compound	space group	case	theory	remark	result
clean (111) surface of gold	-	Cl atom (bonded to 3 Au of the surface) of the adsorbed product of the step TiCl4 → TiCl3* + Cl*, θ = 0.86 nm⁻²	r2SCAN ΔSCF on r2SCAN+rVV10 geometries	its lab check passed, but had no case like this; the real surface's full reconstruction is left out; the product may have lower forms	core-level Cl 2p3/2 binding energy (from the Fermi level, calibrated to one measured line) 197.39 eV
Ba- and Mo-codoped o-ZrO2 (Pca2₁), Ba at 3.12% and Mo at 3.12% of the cation sublattice	-	no applied stress, one quasirandom Zr30BaMoO64 supercell, single-domain homogeneous reversal by way of the T phase (P4_2/nmc)	r2SCAN+rVV10	-	mean travel of the anions relative to the cations 0.565 Å; effective charge of an anion over its travel -1.96 e
wurtzite CdSe	P63mc	interstitial K, with the pure elements as reservoirs	HSE06 hybrid DFT	a lower state may be missing; not checked against measurements	formation energy with Fermi level in mid gap -0.76 eV; most stable charge with Fermi level in mid gap 1 e; formation energy with Fermi level at valence band top (charge +1) -1.55 eV
O-site F dopant in amorphous InGaZnO (In/Ga/Zn = 2/1/2)	-	at the oxygen site bound to gallium at 1.82 and 1.85 Å and to zinc at 1.98 Å before defect formation	r2SCAN meta-GGA	a learned potential made the glass; not checked against measurements; one site in one model	Fermi level, counted upwards from the conduction band minimum, at which the ion takes two electrons and parts into a neutral O vacancy and a distant ion (charge +1) 0.95 eV
(101) surface of α-cristobalite SiO2 with 4.9 Q³ silanols/nm²	-	band of the rock of CH3 bonded to C (mixed with the C-C stretch of CH3 bonded to C; the 2nd highest in wavenumber of 3 such; 2 modes per cell) at the reacting site after the step O-HfCl3* + iPrOH → O-HfCl2(OiPr)* + HCl (earlier: HfCl4 binds at O-H and loses Cl as HCl), 1.6 nm² supercell	DFT (PBEsol)	not checked against measurements; another conformer than in r2SCAN+rVV10; the product may have lower forms; rough, from few k-points	infrared intensity (per cell, summed over both in-plane directions) 2.5 km/mol
reduced-density amorphous InGaZnO4 (ρ = 5.53 g cm⁻³)	-	O atom (neighbours Ga at 1.85 Å (which has 4 O), Ga at 1.89 Å (4 O), Zn at 2.03 Å (4 O); 2.53 Å from the defect) at an O vacancy (charge +2; the missing O was bonded to 1 In, 1 Ga and 1 Zn; nearest metals Zn at 2.4 Å, In at 2.5 Å, Ga at 2.7 Å, Zn at 3.0 Å and In at 3.2 Å), spectral broadening 1 eV, measured ZnO peak used as the energy calibration standard	LAK with a full core hole on r2SCAN geometries	not checked against measurements; a learned potential made the glass	peak cross-section of the O K-edge absorption (the only peak) 1.52 Mb
atomic Cu adsorbed on Al-terminated θ-CuAl2(001) precovered with 6.2 C2H5 per nm²	-	1.46 nm² surface supercell	optB88-vdW//rev-vdW-DF2	the same calculation in rev-vdW-DF2 missed its lab check on clean surfaces; the surface itself rearranges; the layer rearranges into a lower form than its reference; an adsorbed atom has sunk below the surface	formation energy (against Cu(s)) -0.10 eV; change in adsorption energy from the clean surface (positive if weaker) -0.47 eV
Si0.5Ge0.5(100)-(2×1), with one Cl on each dimer atom	-	etch step (*Si)SiCl3 + *Ge-Cl → *Si-*Ge + SiCl4(g), where the two that stay were already bonded before the step (SiCl4 leaving, with a neighbour's Cl; once the site has reacted with 2 HCl), at the Si that starts bonded to Cl at 2.04, Cl at 2.04, Cl at 2.04 and Si at 2.38 Å, whose 2.38 Å bond breaks, 1.22 nm² cell	r2SCAN+rVV10	includes the strain of a crowded layer; its k-points omit Γ, so the gap may be too wide; may include the relief of strain in an etched pit; one random arrangement of the alloy	computed gap of the thin slab with its surface states (after the step, with any gaseous product gone) 1.12 eV
insertion reaction WOF4 + SiHCl → WO(SiHClF)F3 in the gas phase	-	-	collision theory for hard spheres 5 Å across	not checked against measurements; no saddle was found, and the real rate may be far lower; may be far slower at low pressure; a second search found a slower path, over a saddle	log10 of an upper bound on the rate constant in cm³ molecule⁻¹ s⁻¹ (100 °C, high-pressure limit) -9.5; log10 of an upper bound on the rate constant in cm³ molecule⁻¹ s⁻¹ (200 °C, high-pressure limit) -9.5; log10 of an upper bound on the rate constant in cm³ molecule⁻¹ s⁻¹ (300 °C, high-pressure limit) -9.4; log10 of an upper bound on the rate constant in cm³ molecule⁻¹ s⁻¹ (400 °C, high-pressure limit) -9.4
wurtzite OZn	-	Ag(Zn)–Vac(Zn) pair, lowest-energy configuration for each charge state	HSE06 hybrid DFT	not checked against measurements	relaxation volume (charge -2, Fermi level at the valence band top) 6.8 Å³; relaxation volume (charge -2, Fermi level at the conduction band bottom) 1.6 Å³; slope of the formation energy with tensile biaxial strain in the (001) plane (charge -2, Fermi level at the valence band top) -72 meV/%; slope of the formation energy with tensile strain under uniaxial stress along [100] (charge -2, Fermi level at the valence band top, minimum over orientations) -24 meV/%; slope of the formation energy with tensile strain under uniaxial stress along [100] (charge -2, Fermi level at the valence band top, maximum over orientations) -18 meV/%
W	Im-3m	adsorbed atomic O on the (110) surface, unreconstructed, with the step along [1-11], on the vicinal (5 4 -1) surface with terraces 11.6 Å wide, one O per 8.2 Å of step, with O in the terrace's middle, bonded to 3 W of the terrace	DFT (PBEsol)	converged only to about 0.04 eV	change in the work function from the clean surface's -0.04 eV
cubic In2O3 (space group Ia-3) in which Br replaces 1.04% of the O atoms (4.8×10²⁰ cm⁻³)	-	periodic charge-neutral doping, pristine r2SCAN lattice constants, SOC not included	r2SCAN meta-GGA	not checked against measurements	Fermi level above the conduction band edge (undoped host with as many electrons in rigid bands) 0.845 eV; density of states at the Fermi level (undoped host with as many electrons in rigid bands) 1.1e+21 per eV per cm³
ZrS2 monolayer on a polar CuGaP2Se6 monolayer	-	√3×√3 on 1×1, rotated 30°, polar layer strained to match, dipole switched from pointing away from ZrS2 to pointing toward it	optB86b-vdW	not checked against measurements; sensitive to the choice of valence shells	change in energy -0.78 meV/Å²
O₂Ge≡Ge• centre near the GeO2/Ge(001) interface, model 2	-	1.1 Å into the amorphous GeO2 from interface 1, total charge 0, reaction: Ge-H → bare Ge + H on a nearby anion	r2SCAN meta-GGA	one path at one site in one model; the products have a lower arrangement; not checked against measurements	reverse barrier 0.08 eV; reaction energy (final less initial state) 0.98 eV
hydrogen interstitial (H_i) in a-In-W-Zn-O with In:W:Zn = 3:1:2	-	realization no. 6 of the 155-atom cell	r2SCAN meta-GGA	a learned potential made the glass; the activation energy is too high, to judge by measurements on In-Ga-Zn oxides	long-range migration barrier from the deepest site (charge +1) 1.22 eV
β-N4Si3	P6_3/m, #176	Mg(Si)–H(i) pair, net spin moment: 1 μB for charge -2, 0 μB for charge -3	HISS	one charge is never the lowest (negative U); it has rearranged away from the named sites; the pair isn't bound at some charges; such values missed their lab check	vertical emission energy if radiative (electron capture at charge -2) 0.52 eV; vertical photoionization energy (electron release from charge -3) 4.75 eV; vertical emission energy if radiative (hole capture at charge -3) 1.88 eV; vertical photoionization energy (hole release from charge -2) 6.10 eV
hafnon (HfO4Si)	-	K(Hf) defect, Δμi = 0 for all elements, relative to the elemental phases	r2SCAN with HSE06 band edges	not checked against measurements	formation energy with Fermi level in mid gap 9.13 eV; most stable charge with Fermi level in mid gap -3 e
ordered Ga0.5Al0.5Sb	P-4m2, #115	Ti(i) defect, chemically ordered alloy	HSE06 hybrid DFT	a lower state may be missing; a further charge may be stable; this method missed its lab check	lowest stable charge 0.00 e
Al	Fm-3m	Y migration by the vacancy mechanism, on Al's site, paired with a vacancy of Al	PBEsol on r2SCAN geometries	the same calculation in r2SCAN missed its lab check on differences between solutes	activation energy of diffusion with equilibrium vacancies 1.05 eV; activation energy of diffusion at a fixed vacancy concentration 0.36 eV
gaseous WMe3	-	name: trimethyltungsten	binary-encounter-Bethe (BEB) theory on G0W0 levels//ωB97X-D3(BJ)	not checked against measurements	peak total electron-impact ionization cross section 17.4 Å²; electron energy at the peak of the ionization cross section 66 eV
Ru(0001), with a full layer of H in fcc hollows	-	N atom (in a molecule with no bond to the surface; bonded to 2 H and C) of intact adsorbed aniline, coverage 0.99 per nm²	RPBE ΔSCF on r2SCAN+rVV10 geometries	not checked against measurements	core-level N 1s binding-energy shift (relative to N bonded to 2 H and C in gaseous aniline, after adding the adsorbate-free surface's work function) -1.34 eV
monoclinic HfO2	P21/c	Al on Hf's site next to Sr on Hf's site, charge -3, atom: Sr with 7 O at 2.29 to 2.56 Å, part of the defect	r2SCAN meta-GGA	-	Bader charge of Sr (ground state) 1.58 e
amorphous ternary oxide containing indium and zinc in a mole ratio of 1 to 3	-	Zn atom (neighbours O at 1.95, 1.99 and 2.07 Å; H at 1.62 Å; nearest metal Zn at 2.74 Å; 1.62 Å from the defect) at an O vacancy with one H 3.2 Å away (charge -1; as H on metal; the missing O was bonded to 4 Zn; the metals nearest to the vacant site are Zn at 1.5 Å, Zn at 1.6 Å, Zn at 2.0 Å, Zn at 2.7 Å and Zn at 3.2 Å)	r2SCAN meta-GGA	such values missed their lab check; a learned potential made the glass; it may ionize in a larger cell; metals trap two of the electrons, and in HSE06 such forms are almost never as stable as charge +1; the sign means little, as η is near 1	quadrupole coupling C_Q of ⁶⁷Zn 11.7 MHz; field-gradient asymmetry η 0.92
initially bare hexagonal La2O3(0001), after adsorbing 7.5 HF per nm²	-	removal of one surface atom as H2O(g), 1.20 nm² cell	HSE06//r2SCAN+rVV10	not checked against measurements; a rebuilt layer, which a real surface needn't reach; an upper bound	removal energy (at the easiest site found, with any ligands taken from the surface) 2.29 eV
amorphous Ga-Zn oxide (Ga:Zn = 2:1)	-	O atom (bonded to 1 Ga and 2 Zn at 1.80 to 1.93 Å), defect-free, quenched sample 8	HSE06 on r2SCAN geometries	such values missed their lab check; a learned potential made the glass; the sign means little, as η is near 1	quadrupole coupling C_Q of ¹⁷O -4.02 MHz
P-4m2 phase of Si3Ge in which thallium substitutes for 12.5% of the germanium atoms (1.5×10²¹ dopants per cm³)	-	ordered alloy, periodically repeated neutral dopants, lattice constants fixed at the undoped r2SCAN values, no SOC	LAK on r2SCAN geometries	not checked against measurements	Fermi level below the valence band edge (undoped host with as many holes in jellium) 0.420 eV
gas-phase formation of Ti(OOH)Cl3 and CH4 from Ti(CH3)Cl3 and H2O2 by protonolysis	-	-	ωB97X-D3(BJ)	-	activation entropy at 298 K and 1 bar (from separated reactants, singlet path) -179.2 J/(mol K); zero-point contribution to the activation enthalpy (from separated reactants, singlet path) 0.9 kJ/mol
OsSi	Pm-3m	rearranged defect that began as N on Os's site	r2SCAN + defect scattering theory	not checked against measurements; a host atom left its site as it relaxed; spin-orbit coupling would change it; another form has nearly the same energy	residual resistivity in the dilute limit 27.2 μΩ cm per at.%
adsorbed SiH3CH3 splitting into adsorbed CH3 and SiH3 on tetragonal MoSi2(110) with Mo/Si termination	-	-	RPBE//rev-vdW-DF2	-	activation barrier from the adsorbed reactant 1.21 eV; energy of the transition state relative to the gas-phase reactant 0.67 eV
reaction Cu(P(CH3)3)Cp(g) + Al(CH3)3(g) → Cu(s) + Al(CH3)2Cp(g) + P(CH3)3(g) + 1/2 C2H4(g) + 1/2 H2(g)	-	-	rev-vdW-DF2	this method missed its lab check, putting depositions too far uphill	electronic reaction energy -0.14 eV; reaction free energy with each gas at 1 bar (200 °C) -0.73 eV; reaction free energy with each gas at 1 bar (300 °C) -0.83 eV; reaction free energy with each gas at 1 bar (400 °C) -0.92 eV
amorphous indium gallium oxide (In:Ga = 1:2 in atomic ratio) with interstitial chlorine	-	relative to ½Cl2 with EF at the conduction band minimum, for a site whose q = -1 configuration is chloride, Cl bridging two In atoms at 2.50 and 2.77 Å	HSE06 hybrid DFT	a learned potential made the glass; not checked against measurements; one site in one model; includes a lasting rearrangement of the glass	formation energy (charge -1) -0.44 eV
the transition state in the aqueous cleavage of the Zn-Se bond of Zn(OH)(H2O)2-SeH (a cluster model of ZnSe) by OH⁻	-	3 further explicit waters, etchant at 1 mol/L, hydrolysis; at this point: Zn-O forms and Zn-Se breaks	B3LYP-D4/C-PCM	-	Zn-Se distance (bond to the leaving group) 3.471 Å; magnitude of the imaginary frequency 40 cm-1; Zn-O distance (forming bond) 2.128 Å; angle between the forming bond and the bond to the leaving group 162 degrees